Compound	Case	Functional	Distance from the Te centre to the nearest ligand O atom [Å]	Longest Te–O distance from the central atom to a ligand [Å]	O–Te–O interatomic angle [degrees]
gaseous Te(OH)(OtBu)	name: (tert-butoxo)(hydroxo)tellurium	ωB97X-D3(BJ)	1.932	1.950	98